Simulation summary

non-crystalline SiO2 carrying 4.1 OH per nm² of surface, I atom (in I2Ti; bonded to Ti; one of 2 alike) of the adsorbed product of the step O-H* + O-TiI3* → (O)2TiI2* + HI (earlier: TiI4 binds at O-H and loses I as HI), coverage 0.69 per nm²
functional: PBEsol ΔSCF on r2SCAN+rVV10 geometries
remark: its lab check passed, but had no case like this; one small patch, and a learned potential made the glass; the surface is metastable, as it has a lower form; the product may have lower forms
binding energy E_b of the iodine 3d5/2 level with respect to the vacuum level of the surface without adsorbates (calibrated to one measured line): 625.59 eV

tetragonal ordered Ga0.5Al0.5Sb (P-4m2, No. 115), Ni interstitial, an ordered alloy, with the pure elements as reservoirs
functional: rev-vdW-DF2 with HSE06 band edges
remark: a lower state may be missing; not checked against measurements
formation energy for E_F in the middle of the band gap: 1.17 eV
equilibrium charge state for a mid-gap Fermi level: 0.00 e

Ti single atom on pristine 1H-phase MoSe2 monolayer, free-standing
functional: rev-vdW-DF2 on r2SCAN+rVV10 geometries
remark: not checked against measurements; the saddle is unconfirmed; the highest hop lies on one face, not in the crossing; assumes that the spin changes freely; a lower state that displaces an atom of the sheet isn't counted
barrier to cross the sheet from its most stable binding site: 1.02 eV

tetragonal (P42/nmc) HfO2:Y with Y at a cation-site fraction of 6.25% and compensating V_O at an O-site fraction of 1.56%, clamped to the polar phase's (001) plane at 0% biaxial strain, in its own lowest orientation, one quasi-random Hf30Y2O63 cell
functional: LDA
remark: not checked against measurements; the tetragonal cell is distorted, and is tetragonal only on average
intermediate pseudocubic lattice parameter: 5.041 Å

a-La2Si2O7, reaction Si-O + NH3 → Si-NH2 + H-O of one molecule with one Si-O bond, at one 1.71 Å bond picked as typical, with the attacked Si bonded to 4 O, and the leaving O to 2 Si and 1 La at angles of 88° and 127° to the bond
functional: r2SCAN on r2SCAN+rVV10 geometries
remark: barely checked against measurements; a learned potential made the glass; other bonds change too; probably about 0.2 eV too low, to judge by coupled cluster on molecules; the search is unsure in glasses with a metal; the highest of 2 saddles; includes a lasting rearrangement of the glass; a higher saddle may lie on the way
energy of the transition state with respect to the separated reactants (free molecule and glass): 2.32 eV

Cr/Rh(110) (single adatom)
functional: transition-state theory on r2SCAN+rVV10 with PBEsol's prefactor
remark: this method missed its lab check on barriers; the slab's magnetism may be an artefact; the prefactor is assumed, and may be tenfold off
Γ_ex per path for adatom exchange with a surface atom at 25 °C: 240 s⁻¹
Γ_ex per path for adatom exchange with a surface atom at 100 °C: 21000 s⁻¹
Γ_ex per path for adatom exchange with a surface atom at 250 °C: 3.6e+06 s⁻¹
Γ_ex per path for adatom exchange with a surface atom at 400 °C: 6.1e+07 s⁻¹

NbSi2 (P6222), Be on Si's site, rich limits set by the pure elements or spontaneous vacancies, ignoring other compounds
functional: r2SCAN
remark: not checked against measurements
solution energy of Be under Nb-rich conditions, relative to bulk Be: -0.04 eV
solution energy of Be under Si-rich conditions, relative to bulk Be: 0.77 eV

clean Si0.5Ge0.5(100)-p(2×2) with buckled dimers, intact adsorbed HNMe2, coverage 0.82 per nm²
functional: r2SCAN on r2SCAN+rVV10 geometries
remark: one random arrangement of the alloy
adsorption-induced vacuum level shift ΔE_vac (relative to the surface without adsorbate): -0.94 eV